Calculated properties

W3NbNa2K2O12 (#25) by r²SCAN+U => occupation n_3p per K atom 5.9, K 3p-band center vs. EF (occupied states) -13.88 eV, occupation n_4d per Nb atom 2.6, Nb 4d-band center vs. EF (occupied states) -6.15 eV, occupation n_5d per W atom 3.3, W 5d-band center vs. EF (occupied states) -5.96 eV
Ba2Ga7Si (P-4m2) by DFT-r2SCAN => occupation n_3p per Si atom 2.8, Si 3p-band center vs. EF (occupied states) -3.35 eV
SrV2O10As2 (#19) by r²SCAN+U => occupation n_2p per O atom 4.9, DOS-weighted average of E − E_VBM over occupied O 2p states -3.61 eV
AgCoS2O8 (#2) by r²SCAN+U => occupation n_4d per Ag atom 10, DOS-weighted average of E − E_VBM over occupied Ag 4d states -0.77 eV, occupation n_3d per Co atom 6.8, DOS-weighted average of E − E_VBM over occupied Co 3d states -5.28 eV, occupation n_3p per S atom 1.2, DOS-weighted average of E − E_VBM over occupied S 3p states -6.66 eV
Y2BaSe4 (#62) by r²SCAN+rVV10 => occupation n_5p per Ba atom 6.0, DOS-weighted average of E − E_VBM over occupied Ba 5p states -12.47 eV, occupation n_4d per Y atom 1.7, occupation n_4p per Se atom 4.9, DOS-weighted average of E − E_VBM over occupied Se 4p states -1.82 eV
Sc8P3Te3S (#166) by DFT-r2SCAN => occupation n_3d per Sc atom 1.9, Sc 3d-band center vs. EF (occupied states) -2.66 eV, occupation n_3p per P atom 4.1, P 3p-band center vs. EF (occupied states) -3.61 eV, occupation n_5s per Te atom 1.7, Te 5s-band center vs. EF (occupied states) -12.40 eV
Hf2In3 (P4/m) by DFT-r2SCAN => occupation n_5d per Hf atom 3.2, Hf 5d-band center vs. EF (occupied states) -1.89 eV, occupation n_5s per In atom 1.0, In 5s-band center vs. EF (occupied states) -6.16 eV, occupation n_5p per In atom 2.2, In 5p-band center vs. EF (occupied states) -3.42 eV
MnSiF6 (manganese hexafluorosilicate) (#14) by r²SCAN+U => occupation n_3d per Mn atom 5.1, DOS-weighted average of E − E_VBM over occupied Mn 3d states -1.23 eV, occupation n_3p per Si atom 0.6, DOS-weighted average of E − E_VBM over occupied Si 3p states -6.55 eV, occupation n_2p per F atom 5.7, DOS-weighted average of E − E_VBM over occupied F 2p states -4.27 eV